Calculated properties

1. Ba2SrCaSe4 (P2/m), (20-1) surface, ending in half a plane of Ba over Se: r2SCAN+rVV10 surface energy 0.8 J/m2
2. M-TaGdO4, (110) surface plane, top layer GdO, then O: r2SCAN meta-GGA surface energy 1.2 J/m2
3. AlAsO4 (P3121), (01-12) surface, ending in O over O: r2SCAN meta-GGA surface energy 0.8 J/m2
4. SrS3 (P-421m), (001) surface, ending in 2 S over S: r2SCAN meta-GGA surface energy 0.4 J/m2
5. HgZn2Te3 (Cc), (010) surface, ending in HgZnTe2 over Te: r2SCAN+rVV10 surface energy 0.3 J/m2
6. MnFeB2O6 (P-1, no. 2), (11-1) surface plane, top layer 2 O, then MnFeB2O2: r2SCAN+U surface energy 0.7 J/m2
7. 6H-ZnSe, (21-30) surface plane, top layer a half-occupied layer of ZnSe, then ZnSe: r2SCAN meta-GGA surface energy 0.5 J/m2; vs experiment: ZnSe (F-43m): surface energy = 0.6 J/m² ((110) face, fracture energy, fracture experiments)
8. Ce-Ir compound CeIr2 (Fd-3m, no. 227), (110) surface plane, top layer a half-occupied layer of CeIr, then Ir: r2SCAN meta-GGA surface energy 1.9 J/m2
9. VCrB3 (vanadium chromium boride) (Cmcm, no. 63), (010) surface plane, top layer Cr, then B: r2SCAN meta-GGA surface energy 2.8 J/m2
10. Zr13S24 (zirconium sulfide) (P-1, no. 2), (001) surface plane, top layer S (out of 4 S), then a half-occupied layer of Zr, 3 S (out of 4 S), 2 Zr, 4 S, 2 Zr, 4 S and 3 Zr: r2SCAN meta-GGA surface energy 0.6 J/m2
11. Ba2LaSbO6 (R-3), (10-11) surface, ending in half a plane of La over O: r2SCAN meta-GGA surface energy 1.3 J/m2
12. Y2MgMnO6 (C2/m), (111) surface, ending in O over O and O: r2SCAN+U surface energy 1.3 J/m2
13. CrSi2-type Al2W, (0001) surface plane, top layer Al2W, then Al2W: r2SCAN meta-GGA surface energy 2.0 J/m2
14. monoclinic NiCo2Se4 (C2/m), (001) surface, ending in half a plane of Se over half a plane of Ni, half a plane of Se and Co: r2SCAN meta-GGA surface energy 0.6 J/m2
15. Ba-Pt-In compound Ba3Pt4In4 (Immm, no. 71), (100) surface plane, top layer Ba3Pt4In4, then Ba3Pt4In4: r2SCAN meta-GGA surface energy 0.9 J/m2
16. Sn3IrS8 (tin iridium sulfide) (R-3m, no. 166), (0001) surface plane, top layer S, then 3 S: r2SCAN+rVV10 surface energy 0.2 J/m2
17. VMnAs (P4/nmm), (001) surface, ending in Mn over As: r2SCAN meta-GGA surface energy 0.9 J/m2
18. cubic NbSrO3, (210) surface plane, top layer a half-occupied layer of SrO, then NbO2: r2SCAN meta-GGA surface energy 1.5 J/m2
19. K6Co2O7 (potassium cobalt oxide) (P21/c, no. 14), (10-2) surface plane, top layer O, then K: r2SCAN+U surface energy 0.3 J/m2
20. CsCu5Se3 (cesium copper selenide) (Pmma, no. 51), (101) surface plane, top layer Cu, then Se: r2SCAN meta-GGA surface energy 0.3 J/m2
21. Cd3SiO5 (P4/nmm, no. 129), (100) surface plane, top layer a half-occupied layer of Cd, then O: r2SCAN meta-GGA surface energy 1.1 J/m2
22. Rh-Al compound Rh5Al6 (Immm, no. 71), (011) surface plane, top layer Al, then Rh and Al: r2SCAN meta-GGA surface energy 2.0 J/m2
23. BaInP (barium indium phosphide) (Pnma, no. 62), (001) surface plane, top layer In, then Ba: r2SCAN+rVV10 surface energy 0.7 J/m2
24. Ba3TaO6 (barium tantalum oxide) (C2/m, no. 12), (111) surface plane, top layer O, then O, O and Ba: r2SCAN meta-GGA surface energy 0.5 J/m2